{"formula": "TaRhNiCu", "sg": "I-4m2", "xc": "GGA-PBEsol", "DOS near EF (about ±0.2 eV) [states/eV per atom]": 0.453, "mean carrier speed at the Fermi energy [10⁵ m/s]": 4.683, "Hill shear modulus [GPa]": 90.93, "polycrystalline Young's modulus (Hill) [GPa]": 242.5, "elastic tensor component C11 [GPa]": 299.9, "elastic tensor component C12 [GPa]": 206.7}
{"formula": "ordered Ba0.5Ca0.5", "sg": "Fd-3m, No. 227", "case": "in the unit cell of BaSr", "xc": "GGA-PBEsol", "DOS near EF (about ±0.2 eV) [states/eV per atom]": 1.496, "ħω_p (directional average) [eV]": 1.769, "direction-averaged resistivity scaling figure of merit (ρ0λ) [10⁻¹⁶ Ω m²]": 44.88}
{"formula": "ZrRhNiCu", "sg": "Pmmm, No. 47", "case": "under uniaxial strain of +1.5% in the [001] direction", "xc": "GGA-PBEsol", "DOS near EF (about ±0.2 eV) [states/eV per atom]": 0.265, "mean carrier speed at the Fermi energy [10⁵ m/s]": 3.217, "strain energy [meV per atom]": 1.593, "applied uniaxial stress (σ > 0 for tension) [GPa]": 2.667}
{"formula": "Au2Si", "sg": "Cmc2_1, No. 36", "xc": "HSE", "DOS near EF (about ±0.2 eV) [states/eV per atom]": 0.091, "E − E(Fm-3m) [meV per atom]": -37.70}